First-principles data

Formula & System & Method & Remark & Infrared intensity (per cell, field normal to the surface) [km/mol] \\
\hline
SiO$_{2}$(101) (α-cristobalite, 4.9 single silanols/nm²) & band of the O-H stretch of hydrogen-bonded OH bonded to Hf and Si (one mode per cell) at the reacting site after the step O-SiMe3* + HfCl4 → O-HfCl3* + SiMe3Cl (earlier: SiMe3(NMe2) binds at O-H and loses NMe2 as HNMe2), cell covering 1.6 square nanometres & r²SCAN+rVV10 & not checked against measurements; the product may have lower forms & 0.1 \\
β-Si$_{3}$N$_{4}$(0001) with 6.0 NH$_{2}$/nm² and 6.0 NH/nm² & band of the antisymmetric C-H stretch of CH3 bonded to C (2 modes per cell) at the reacting site after the step N-Hf(NH2)(NEtMe)2* + NH3 → N-Hf(NH2)2(NEtMe)* + HNEtMe (earlier: Hf(NEtMe)4 binds at N-H and loses NEtMe as HNEtMe, then NH3 replaces the grafted group's NEtMe with NH2, releasing HNEtMe), cell covering 1.5 square nanometres & rev-vdW-DF2 & not checked against measurements; the product may have lower forms & 8.7 \\
amorphous InGaZnO$_{4}$ surface with 6.9 OH groups per nm² & band of the torsion of OH bonded to Ga (one mode per cell) at the reacting site before the step O-H* + SiMe3(NMe2) → O-SiMe3* + HNMe2, cell covering 1.2 square nanometres & r²SCAN+rVV10 & not checked against measurements; one small patch, and a learned potential made the glass & 19 \\
otherwise H-covered Si(111) & band of the umbrella of BH3 bonded to Si (one mode per cell) at the reacting site after the step B2H6(g) → BH3* + BH3(g) (at two neighbouring top atoms (bare Si and bare Si)), 1.2 nm² cell & r²SCAN+rVV10 & not checked against measurements; the product may have lower forms & 54 \\